* molybdenum thermal ALD on the Mo(110) surface by alternating MoOCl<sub>3</sub> and CO pulses, doses: 10 Pa for 2 s then 100 Pa for 10 s, with 5 s purges: a mean-field microkinetic model on r2SCAN+rVV10//rev-vdW-DF2 (worse than guessing on published processes) (remark: this model missed its lab check; saturation is unsure, as dense layers rebuild the surface; no growth of Mo, with solid MoO2 favoured; that may be false, as this functional puts deposition too far uphill) net GPC (Mo, 200 °C) 0.00 atoms/nm²
* thermal ALD of MoSi2 on Si-terminated tetragonal MoSi2(112) from Mo(PF3)6, then SiH3Cl, doses: 10 Pa for 2 s then 100 Pa for 10 s, with 5 s purges: a mean-field microkinetic model on r2SCAN+rVV10//rev-vdW-DF2 (worse than guessing on published processes) (remark: this model missed its lab check; saturation is unsure, as dense layers rebuild the surface; no growth of MoSi2; that may be false, as this functional puts deposition too far uphill) net GPC (Mo, 400 °C) 0.00 atoms/nm², net GPC (Si, 400 °C) 0.00 atoms/nm²